Calculated properties

SevenNet-0 (machine-learned potential) gives a neutral Ca-on-Ba antisite (site 2 of 2) in Ba3CaF8 in I4/mmm (24-atom cell, from the pure elements) an E_f of 0.4 eV.
PET-OMat-S (machine-learned potential) predicts that the neutral Pt vacancy (site 1 of 3) in W-Pt compound WPt5 in Cmmm (36-atom cell, Pt-rich) has an E_f of 1.1 eV.
PBEsol gives the (110) face of La3RhSe2 (lanthanum rhodium selenide) in I4/mmm (12.1 Å film) a density of states within about 0.2 eV of the Fermi energy of 0.849 states/eV per atom.
HSE06 predicts that Hf2Ir6B (hafnium iridium boride) in Fm-3m has a calculated band gap of 0.0 eV.
HSE06 gives Rh substituting for Zn in chalcopyrite ZnSnAs2 in I-42d (1 in 8) a calculated ε(lowest unoccupied) − ε(highest occupied) of 0.000 eV.
vdW-DF-cx gives the (100) face of CaScSe2 (calcium scandium selenide) in P4/nmm (7.9 Å film) a density of states within about 0.2 eV of the Fermi energy of 0.425 states/eV per atom.
PBEsol predicts that Ni on the Co site in Mg-Co compound Mg4Co in C2/c (1 in 6) has a density of states within about 0.4 eV of the Fermi energy of 0.554 states/eV per atom, a DOS spin polarization near EF of -29.01 %, a net magnetic moment of the simulation cell (spin only) of 4.299 μ_B and a maximum local spin moment of 1.071 μ_B.
PBEsol gives As on the P site (next to 4 In) in AlIn2N2P in Pm (1 in 4) a density of states within about 0.4 eV of the Fermi energy of 0.080 states/eV per atom.
mBEEF predicts that AuK2I3Br2 in P-1 (remark: doubtful) has a directionally averaged hole effective mass (harmonic mean) of 0.156 mₑ.
PBEsol gives the (100) face of In-Ga-Al compound InGa4Al in C2/m (10.2 Å film) an E_surf of 0.6 J m⁻².
LDA gives the Zr-Pd-In compound ZrPdIn5 in P4/mmm a density of states within about 0.4 eV of the Fermi energy of 0.491 states/eV per atom.
SCAN+rVV10 gives a free-standing 2D crystal of MoWS2Te2 in P2/m (3 layers) (remark: doubtful) an E_vac − E_VBM of 3.9 eV.
vdW-DF3-opt1 predicts that a neutral W vacancy (14-fold site) in Nb3W2Mo in P4mm (24-atom cell) has a density of states within about 0.4 eV of the Fermi energy of 0.820 states/eV per atom.
r²SCAN+rVV10 gives a neutral S-on-Se antisite defect in Cd2Rb2SSe2 in C2/m (28-atom cell, from the pure elements) (remark: doubtful: it includes the strain energy of another functional's geometry) an E_f of -0.1 eV.
SOGGA predicts that the Mn-Re-Al compound Mn3ReAl2 in Amm2 has a calculated band gap of 0.0 eV.
r²SCAN predicts that Au7In6Sn2 in R3 has a unit-cell parameter a of 7.806 Å and a length of lattice vector c of 20.05 Å.